First-principles data

crystal & symmetry & case & theory & remark & result \\
\hline
adsorbate-free TiN(100) paired with non-crystalline Al$_{2}$O$_{3}$ bearing 7.2 OH per square nanometre & - & initial uptake of tetrakis(dimethylamido)molybdenum after the inhibitor bis(dimethylamino)dimethylsilane (100 Pa; a layer with a one-molecule gap in each cell wherever it stays), precursor at 10 Pa & transition-state theory on r2SCAN+rVV10 (no better than guessing on published processes) & this method missed its lab check on sticking probabilities; first steps on ideal surfaces, not a film's selectivity; one patch of a glass that a learned potential made; the slab has a lower form; this approach missed its lab check on selectivity; uptake on TiN(100) may be too high & log10 of the uptake rate on TiN(100) over that on Al2O3 (150 °C) 0.3 \\
In_4 on graphene & - & lowest form found, unreacted with the surface & GGA-PBEsol & the same calculation in r2SCAN+rVV10 missed its lab check & binding energy per atom against isolated adatoms (positive if bound) 0.52 eV; energy to detach one atom as an isolated adatom 1.27 eV; binding energy per atom against free atoms (positive if bound) 1.47 eV; energy to split into adsorbed clusters of 2 and 2 atoms 1.66 eV \\
interstitial F at the metastable form of the coincidence interface of tetragonal MoSi2(110) with O-terminated α-quartz SiO2(0001) & - & one solute atom per 1.59 nm², matched at 9:7 surface cells, rotated by 19°, SiO2 strained by 4.4% and 4% & GGA-PBEsol & the same calculation in r2SCAN missed its lab check; an idealized interface, with no sites tried inside the SiO2; the partner has distorted; the clean interface may be only metastable; the conductor would break within itself first; the fracture surfaces are metastable; the bare oxygen-rich face may have a lower form & Rice-Wang change in the work of separation per solute atom (negative if embrittling) (solute on the MoSi2 fracture surface) 0.12 eV \\
Ge + Xe system (two neutral atoms in free space) & - & lowest electronic state found & scalar-relativistic r2SCAN & - & highest occupied orbital energy (2.2 Å apart) -3.99 eV; highest occupied orbital energy (2.4 Å apart) -4.08 eV; highest occupied orbital energy (2.6 Å apart) -4.17 eV; highest occupied orbital energy (2.8 Å apart) -4.26 eV; highest occupied orbital energy (3 Å apart) -4.35 eV \\
amorphous InGaZnO4 & - & reaction In-O + H2O → In-OH + H-O of one molecule with one In-O bond, at one 2.19 Å bond picked as typical, with the attacked In bonded to 6 O, and the leaving O to 4 In at angles of 108°, 112° and 139° to the bond & transition-state theory on r2SCAN+rVV10 & not checked against measurements; a learned potential made the glass; other bonds change too; the search is unsure in glasses with a metal; the attacked bond doesn't fully break; no tunnelling or back reaction & log10 of the rate per bond in s⁻¹ (in equilibrium with the gas at 1 bar, 400 °C) -3.7; log10 of the rate per bond in s⁻¹ (in equilibrium with the gas at 1 bar, 900 °C) -0.2 \\
bare Ir(111) & - & C atom (in C4H13NSi2; bonded to 3 H and Si; one of 4 alike) of reacted SiMe3(NHSiMe3) (split into C4H13NSi2 (on Ir) and 2 × CH3 (on Ir)), coverage 0.98 per nm² & PBEsol ΔSCF on r2SCAN+rVV10 geometries & its lab check passed, but had no case like this; other products may be lower; a charge-transfer final state, so the main line may lie higher & core-level C 1s binding energy (from the Fermi level, calibrated to one measured line) 284.08 eV \\
bare W(110) & - & tricarbonyl(trimethylenemethane)ruthenium adsorbed on a full inhibitor layer of acetylacetone (enol) (bound by Hacac → C5H7O2* + ½ H2; 2.7 per nm²), 1.48 nm² cell & optB88-vdW//r2SCAN+rVV10 & not checked against measurements & molecular adsorption energy (negative if bound) -0.58 eV \\
amorphous SiO$_{2}$ bearing 4.1 OH groups per square nanometer & - & Ti atom (bonded to 4 I, and to 2 O of the surface) of intact adsorbed TiI4, coverage 0.69 per nm² & HSE06 ΔSCF on r2SCAN+rVV10 geometries & not checked against measurements; one small patch, and a learned potential made the glass; the surface is metastable, as it has a lower form; less sure for a transition metal in a compound & core-level Ti 2p3/2 binding-energy shift (relative to Ti bonded to 4 I in gaseous titanium tetraiodide) -0.61 eV \\
the reaction CH3C(CH2)CH2* → CH3C(CH)CH2* + H* on Mo(110) & - & - & rev-vdW-DF2 & this method missed its lab check & activation barrier from the adsorbed reactant 0.52 eV \\
Sc + Se system (two neutral atoms in free space) & - & lowest electronic state found, relative to the separate atoms & scalar-relativistic Hartree-Fock & not checked against measurements & interaction energy (2 Å apart) -0.617 eV \\
Ti$_{2}$AlC & P6$_{3}$/mmc & interstitial Si (Si$_{i}$) diffusion & r²SCAN & - & magnetic moment of Si (at the transition state) 0.0 μB; relaxation volume (at the transition state) 7.9 Å³; shortest Si-Al distance (at the transition state) 2.32 Å; shortest Si-Ti distance (at the transition state) 2.60 Å \\
Ru_Si substitutional defect at the (110) twin boundary in MnP-type NiSi & - & one solute atom per 0.68 nm² & r²SCAN & not checked against measurements; a lower, rearranged form isn't counted; the fracture surfaces are metastable & Rice-Wang change in the work of separation per solute atom (negative if embrittling) (solute left where the cleavage finds it) -0.48 eV; change in the work of separation per area (solute left where the cleavage finds it) -0.11 J/m²; free-surface segregation energy from a substitutional site in bulk NiSi (negative if bound) (solute left where the cleavage finds it) -1.68 eV \\
antipolar orthorhombic (Pbca) ZrO2 with Gd on 3.12% of the cation sites and Nb on 3.12% of the cation sites & - & stress-free, one quasi-random Zr30GdNbO64 cell & r2SCAN+rVV10 & not checked against measurements & shortest edge of the pseudocubic cell 5.038 Å; middle edge of the pseudocubic cell 5.090 Å; longest edge of the pseudocubic cell 5.265 Å \\
Mo(110) (clean) vs. a-Ta$_{2}$O$_{5}$ (4.7 OH nm⁻²) & - & initial uptake of MoCl5 after the inhibitor aniline (100 Pa; a layer with a one-molecule gap in each cell wherever it stays), precursor at 10 Pa & transition-state theory on r2SCAN+rVV10 (no better than guessing on published processes) & this method missed its lab check on sticking probabilities; first steps on ideal surfaces, not a film's selectivity; one patch of a glass that a learned potential made; the limits are for a further step that takes 1 s or no time; the slab has a lower form; this approach missed its lab check on selectivity; uptake on Mo(110) may be too high; uptake on Ta2O5 may be too low & lower limit of log10 of the uptake rate on Mo(110) over that on Ta2O5 (250 °C) 0.2; lower limit of log10 of the uptake rate on Mo(110) over that on Ta2O5 (400 °C) 0.9; upper limit of log10 of the uptake rate on Mo(110) over that on Ta2O5 (250 °C) 1.4; upper limit of log10 of the uptake rate on Mo(110) over that on Ta2O5 (400 °C) 2.1 \\
interstitial H near the interface of amorphous HfO2 on monolayer MoS2 & - & 0.3 Å into the monolayer MoS2 from interface 1, bonded to 1 O at charge +1, bonded to 1 Hf at charge -1 & HSE06+D3(BJ) & one site in one model; its depth differs with its charge & net spin moment (charge state -1) 0.00 μB; length of the H atom's shortest bond, to Hf (charge state -1) 1.916 Å; intrinsic atomic orbital (IAO) charge of the H atom (charge state -1) -0.37 e \\
the reaction HCOOH* → HCOO* + H* on Cu(111) & - & - & rev-vdW-DF2 & this method missed its lab check & activation barrier from the adsorbed reactant 0.62 eV; energy of the transition state relative to the gas-phase reactant 0.19 eV \\
gas-phase reaction HfEt3 → HfEt2 + Et & - & - & a collision-limit estimate on ωB97M(2)//PBE0-D3(BJ) & not checked against measurements & log10 of an upper bound on the high-pressure rate constant in s⁻¹ (200 °C) -11.7; log10 of an upper bound on the high-pressure rate constant in s⁻¹ (300 °C) -6.3; log10 of an upper bound on the high-pressure rate constant in s⁻¹ (400 °C) -2.5 \\
SiCl$_{4}$ adsorbed on OH-terminated amorphous Al$_{2}$O$_{3}$ (7.2 OH nm⁻²) & - & coverage 0.90 per nm², intact & RPA@PBEsol//r2SCAN+rVV10 & not checked against measurements; one small patch, and a learned potential made the glass; the surface is metastable, as it has a lower form; a bond of the surface opens & adsorption energy (negative if bound) -0.56 eV \\
adsorbed atomic Cl on clean monoclinic HfO$_{2}$(001) & - & coverage 0.95 per nm² & rev-vdW-DF2//r2SCAN+rVV10 & not checked against measurements; the surface is metastable, as it has a lower form; a bond of the surface opens & adsorption energy (negative if bound) -2.09 eV; adsorption energy (against half a free Cl2 molecule) -0.68 eV \\
Ru(0001) (clean surface) & - & Ru atom (in C14H17Ru; bonded to 10 C) of the adsorbed product of the step Ru(EtCp)2 → C14H17Ru* + H* (Ru(EtCp)2 dissociates at a C-H bond of an ethyl's CH3), coverage 0.99 per nm² & r2SCAN on r2SCAN+rVV10 geometries & the product may have lower forms & Bader charge of Ru (ground state) 0.61 e \\
H interstitial in amorphous In-Ga-Zn-O (In:Ga:Zn = 1:3:6) & - & - & HSE06 + transition-state theory with r2SCAN prefactors & a learned potential made the glass; the activation energy is too high, to judge by measurements & standard deviation over samples of the activation energy of the defect's diffusivity (charge +1, 100 to 400 °C) 0.12 eV \\
bare Pt(111) slab & - & tetrakis(dimethylamido)hafnium adsorbed on a full inhibitor layer of bis(dimethylamino)dimethylsilane (bound by SiMe2(NMe2)2 → SiC6H17N2* + ½ H2; 1.2 per nm²), 1.67 nm² cell, gas at 10 Pa & transition-state theory on r2SCAN+rVV10 & not checked against measurements; with estimated vibrations & log10 of the equilibrium fractional coverage by the intact molecule, ignoring reactions (250 °C) -2.9 \\
the gas-phase dissociative ionization e⁻ + Si2H5(NiPr2) → SiH3SiH2N(CH(CH3)2)CHCH3⁺ + CH3 + 2 e⁻ & - & parent molecule: (diisopropylamino)disilane & r2SCAN-D4//ωB97X-D3(BJ) & not checked against measurements & thermochemical threshold energy at 0 K 8.22 eV \\
β-Si3N4(0001) with 6.0 OH and 6.0 NH per nm² & - & reaction O-H* + MoO2Br2 → O-MoO2Br* + HBr, 1.50 nm² cell, gas at 10 Pa & transition-state theory on r2SCAN+rVV10 & this method missed its lab check on sticking probabilities; the slab has a lower form & log10 of the net rate per site in s⁻¹, ignoring competing reactions (150 °C) -2.0; log10 of the net rate per site in s⁻¹, ignoring competing reactions (250 °C) -1.7; log10 of the net rate per site in s⁻¹, ignoring competing reactions (350 °C) -1.5; log10 of the net rate per site in s⁻¹, ignoring competing reactions (450 °C) -1.3 \\
HfZrO$_{4}$ & P$\bar{1}$ & Ti incorporated on the Zr sublattice, an ordered alloy & r2SCAN with HSE06 band edges & this method missed its lab check on levels & zero phonon line (hole capture at charge -1) 3.99 eV; relaxation energy (hole capture at charge -1) 0.89 eV; mean phonon energy (hole capture at charge -1) 72 meV; lower bound on the Huang Rhys factor (hole capture at charge -1) 12.4; classical barrier to nonradiative capture (hole capture at charge -1) 2.71 eV; emission width at 300 K (hole capture at charge -1) 0.63 eV \\
gas-phase ion-pair formation e⁻ + SiMe(NCO) → SiMe⁺ + NCO⁻ + e⁻ & - & - & B2GP-PLYP-D3(BJ)//ωB97X-D3(BJ) & not checked against measurements & thermochemical threshold energy at 0 K 8.26 eV \\
gas-phase dissociative electron attachment e⁻ + GaMe3(OH2) → GaMe3⁻ + H2O & - & - & r2SCAN-D4//ωB97X-D3(BJ) & not checked against measurements & thermochemical threshold energy at 0 K 0.46 eV \\
orthorhombic Pca2_1 HfO$_{2}$ with Al and Si on 12.5% and 6.25% of the cation sites and compensating V_O on 3.12% of the O sites & - & stress-free, one quasi-random Hf26Al4Si2O62 cell & r2SCAN+rVV10 & not checked against measurements & calculated band gap (counting any defect levels) 4.3 eV \\
TiAl$_{3}$ & I4/mmm & interstitial O (O$_{i}$) diffusion, at the highest saddle for diffusion in three dimensions, O next to 2 Al & r²SCAN & - & shortest O-Al distance 1.73 Å; distance of O from the nearest ideal Al site 1.35 Å; length of O's hop 1.76 Å \\
gaseous InH3(PH3) & - & name: trihydrido(phosphine)indium & ωB97M-V without VV10//ωB97X-D3(BJ) & - & dipole moment 3.81 D \\
hydroxylated monoclinic ZrO2(-111), with 4.5 bridging OH per nm² & - & reaction O-H* + Hf(NMe2)4 → O-Hf(NMe2)3* + HNMe2 (Hf(NMe2)4 = tetrakis(dimethylamido)hafnium) at a full inhibitor layer of aniline (bound by aniline + OH* → C6H6N* + H2O; 2.3 per nm²), 1.33 nm² cell, gas at 10 Pa & transition-state theory on optB88-vdW//r2SCAN+rVV10 & not checked against measurements; from a constrained structure, not a true saddle; the top may be a constrained point on the way into the layer; with estimated vibrations & log10 of the net rate per site in s⁻¹, ignoring competing reactions (150 °C) 4.1; log10 of the net rate per site in s⁻¹, ignoring competing reactions (250 °C) 3.9; log10 of the net rate per site in s⁻¹, ignoring competing reactions (350 °C) 3.1 \\
CH2OH adsorbed on Co/Si-terminated CoSi2(110) & - & - & RPBE//rev-vdW-DF2 & the same calculation in rev-vdW-DF2 missed its lab check & formation energy (against CH4(g), H2O(g) and H2(g)) 1.57 eV \\